* Rb2CePaTe4 [P2/m]: r²SCAN+rVV10 resistivity times mean free path along worst axis 328 ×10⁻¹⁶ Ω m², spin polarisation of current 100 %
* NiPdCu2 [P4/mmm]: r²SCAN resistivity times mean free path along worst axis 13.3 ×10⁻¹⁶ Ω m²